PBEsol run on CrB-type SrSi in Cmcm finished: electronic density of states near the Fermi level (within about 0.2 eV) = 0.363 states/eV per atom
r2SCAN run on CaWO3 in Pm-3m, at 2 GPa finished: electronic density of states near the Fermi level (within about 0.2 eV) = 0.317 states/eV per atom
PBEsol run on Co2PtFe3 in No. 123 finished: electronic density of states near the Fermi level (within about 0.2 eV) = 0.716 states/eV per atom, spin polarization around the Fermi energy = -54.13 %, maximum local spin moment = 2.832 μB
PBE run on Ti3Hf in P63/mmc finished: electronic density of states near the Fermi level (within about 0.2 eV) = 1.087 states/eV per atom
r2SCAN run on NbWTe4 in P-6m2, -3% biaxial strain in the (0001) plane finished: electronic density of states near the Fermi level (within about 0.2 eV) = 0.629 states/eV per atom
vdW-DF-cx run on CuMgO2 in No. 99, same cell size and shape as MgSnO2 (remark: doubtful) finished: electronic density of states near the Fermi level (within about 0.2 eV) = 0.214 states/eV per atom
revPBE run on La8Te in No. 189 finished: electronic density of states near the Fermi level (within about 0.2 eV) = 1.480 states/eV per atom
revPBE run on YAl2Ge2 in P-3m1 finished: electronic density of states near the Fermi level (within about 0.2 eV) = 0.314 states/eV per atom